Calculated properties

Formula & Symmetry & System & Theory & Work function [eV] \\
\hline
MgIrZn & - & (110)-oriented film, roughly 9 Å in thickness, outermost Mg sites occupied by Al & r2SCAN & 4.8 \\
TiMoSe4 & #8 & 2D form, 2L & rVV10 & 5.7 \\
Zr3In(0001) & #194 & film thickness 10.3 Å & vdW-DF3-opt2 & 4.2 \\
double perovskite Ca2FeMoO6(010) & - & film thickness 11.0 Å & PBEsol & 4.3 \\
Ti4VGa5(101) & #123 & film thickness 8.1 Å & PBEsol & 4.0 \\
Y3Pd2Al(110) & #123 & film thickness 9.8 Å & PBEsol & 3.3 \\
Heusler ZrNi2Ga & Fm-3m & (110) surface, 4.3 Å film & HSE06 & 3.7 \\
Co2AgCu(11-20) & #160 & film thickness 5.2 Å & r²SCAN+rVV10 & 4.4 \\